First-principles data

Calculations on Mg₄Zn₃HgAs₄ (P1) with MACE-MPA-0 (machine-learned potential) (remark: doubtful: it relaxed to a cell whose proportions differ from the given one's by over 8%) yield a GH of 10.88 GPa, an aggregate Young's modulus Y (VRH) of 30.25 GPa, an isotropic Poisson ratio (VRH) of 0.390, a longitudinal wave velocity of the polycrystalline aggregate of 3.412 km s⁻¹, a transverse acoustic velocity vT in polycrystalline form of 1.451 km s⁻¹ and a Debye characteristic temperature from elastic data of 176.3 K. With LDA, we obtain for Cd₅SSeTe₃ (R3m) (+1.6% [0001] uniaxial strain) a volume of 30.6 Å^3/atom. Calculations on Y₂CuGa (P4/mmm) with MACE-MPA-0 (machine-learned potential) yield a bulk modulus B of 72 GPa. Calculations on MnFeAuC (P2/m) with PBEsol yield a total magnetic moment per atom of 1.02 μB per atom. With r2SCAN, we obtain for InGa₅AlSb₇ (R3m) a lowest Γ-point phonon frequency excluding acoustic modes (imaginary reported as negative) of 26.10 cm-1, an average κL at 300 K of 17.57 W m-1 K-1, a lattice thermal conductivity perpendicular to the c axis at 300 K of 19.83 W m-1 K-1, a lattice thermal conductivity parallel to c (300 K) of 13.04 W m-1 K-1 and a mean κ_lat of the monoisotopic crystal at T = 300 K of 17.84 W m-1 K-1. Calculations on YNbO₄ (P2/c) with SOGGA (remark: doubtful: it includes the strain energy of another functional's geometry) yield a ΔEf of -3.23 eV atom⁻¹. Calculations on InGa₂Al₃P₆ (P-4m2) with r2SCAN yield a ΔEf of -0.60 eV atom⁻¹. Calculations on BaAgAl₂ (R-3m) with r2SCAN yield a room-temperature resistivity of 34.9 μΩ-cm. Calculations on B4PAsSb2 (Pmm2) (at 6 GPa) with B3PW91 yield a theoretical direct band gap of 1.364 eV. Calculations on CoIr₃Ni (Cm) with PBEsol yield a theoretical E_gap of 0.00 eV. With PBEsol, we obtain for MgSc₂Au (P4/mmm) a lowest Γ-point phonon frequency excluding acoustic modes (imaginary reported as negative) of 98.98 cm-1. Calculations on Al₄NP₃ (R3m) with r2SCAN yield an electron effective mass of 0.23 m0.